crystal; symmetry; system; theory; remark; result
orthorhombic Cu2GeSe3(010); Imm2; slab thickness = 5.9 Å; DFT (PBEsol); -; density of states within about 0.2 eV of the Fermi level 0.258 states/eV per atom
Ta2WRu(110); P4/mmm; slab thickness = 6.7 Å; DFT (PBEsol); doubtful; density of states within about 0.2 eV of the Fermi level 0.895 states/eV per atom
PtPdNi2Si2(11-20); P3m1; slab thickness = 3.9 Å; DFT-LDA; -; density of states within about 0.2 eV of the Fermi level 0.679 states/eV per atom
CaBe2Ge2; P4/nmm; (100) surface, 6.0 Å film; DFT (PBE); -; density of states within about 0.2 eV of the Fermi level 0.397 states/eV per atom
TaVC2(110); P4/mmm; slab thickness = 8.6 Å; r2SCAN meta-GGA; -; density of states within about 0.2 eV of the Fermi level 0.512 states/eV per atom
Rh; -; -; WC; -; "density of states within about 0.2 eV of the Fermi level 1.353 states/eV per atom; mean Fermi velocity 5.906 10⁵ m/s"
rhombohedral Bi; R-3m; (11-20) surface, 9.2 Å film; DFT (PBE); doubtful; density of states within about 0.2 eV of the Fermi level 0.245 states/eV per atom
BaSrRh4Ge4(010); C2/m; slab thickness = 6.3 Å; DFT (PBEsol); doubtful; density of states within about 0.2 eV of the Fermi level 0.525 states/eV per atom
Pb2CGe; R3m; -; PBE+D3; -; "density of states within about 0.2 eV of the Fermi level 0.260 states/eV per atom; mean Fermi velocity 5.597 10⁵ m/s"
Ti2CS; P63/mmc; -; DFT (PBEsol); -; density of states within about 0.2 eV of the Fermi level 0.236 states/eV per atom
beta-NiAs2(010); -; slab thickness = 11.5 Å; DFT (PBEsol); -; density of states within about 0.2 eV of the Fermi level 0.486 states/eV per atom
CdI2-type FeI2; -; freestanding sheet, 1-layer; DFT-LDA; not the ground state; "density of states within about 0.2 eV of the Fermi level 1.294 states/eV per atom; spin polarisation near the Fermi level -99.32 %; largest spin moment on one atom 3.450 μB"
3R-CaSi2; R-3m; (10-11) surface, 12.9 Å film; DFT (PBEsol); -; density of states within about 0.2 eV of the Fermi level 0.418 states/eV per atom
bct Sn(101); I4/mmm; slab thickness = 11.0 Å; DFT (PBE); doubtful; density of states within about 0.2 eV of the Fermi level 0.620 states/eV per atom
TiTaNbC3(110); I4mm; slab thickness = 4.4 Å; r2SCAN+rVV10; -; density of states within about 0.2 eV of the Fermi level 0.378 states/eV per atom
Ni2AsSb(11-20); P-6m2; slab thickness = 5.6 Å; r2SCAN meta-GGA; -; density of states within about 0.2 eV of the Fermi level 0.645 states/eV per atom